Computed values

alpha-quartz SiO2 in P3_221, C–Ga complex (C_Si–Ga_Si), charge 0, spin 1/2, about C1 symmetry, nucleus: O with 2 Si at 1.60 to 1.62 Å, 2.58 Å from the atom with the most spin / DD-PBE0 on HSE06 geometries / Fermi contact hyperfine coupling a_iso of ¹⁷O: -4.45 MHz / ¹⁷O anisotropic HFCC A_aniso (A∥ = A_iso + 2A_aniso): -6.93 MHz / ¹⁷O quadrupolar coupling constant CQ: -5.48 MHz / atomic spin population (Voronoi partitioning): 0.033 electrons
GaAs (F-43m) with 6.25% of the Ga atoms replaced by Sn (1.4×10²¹ cm⁻³), periodically doped with neutral impurities, r2SCAN cell parameters from before doping, excluding SOC / HSE06 on r2SCAN geometries (remark: this method missed its lab check; the Fermi level is uncertain; the sampled k-points may miss some valleys) / EF − EV: 2.031 eV / increase in the optical absorption threshold energy: 0.787 eV